[B3LYP-D4/C-PCM with 12 explicit outer waters] aqueous [MoO2(C9H6NO)(OH)(H2O)], octahedral, singlet, ligand bound by 1 phenolic O and 1 ring N; ligand, in any protonation state: 8-hydroxyquinolinate: mean bond length from Mo to the ligand's phenolic O = 2.028 Å, average Mo–N bond distance to the ligand ring = 2.329 Å, Mo–oxo bond length (avg.) = 1.716 Å, average Mo–O(hydroxide) bond length = 1.881 Å, average Mo–OH₂ bond length = 2.360 Å, no. of H-bonds donated to outer H₂O = 3
[B3LYP-D4/C-PCM with 12 explicit outer waters] [MoO2(C6H5O2)(OH)(H2O)](aq), octahedral, singlet, ligand bound by 1 phenolic O and 1 phenolic OH, protonated at coordinated phenolic O; ligand, in any protonation state: catecholate: mean bond length from Mo to the ligand's phenolic O = 1.983 Å, mean bond length from Mo to the ligand's phenolic OH = 2.337 Å, Mo–oxo bond length (avg.) = 1.716 Å, average Mo–O(hydroxide) bond length = 1.895 Å, average Mo–OH₂ bond length = 2.297 Å, no. of H-bonds donated to outer H₂O = 4